[r2SCAN] AuCu3-type ScIn3 (space group Pm-3m, cubic), single copper impurity atom: In-site substitutional solution enthalpy of Cu = 0.08 eV, solution energy of Cu on the In site at saturation = 0.22 eV, change in supercell volume on replacing one indium atom with copper = -16.3 Å^3, solute–vacancy binding energy of Cu substituting for In = -0.01 eV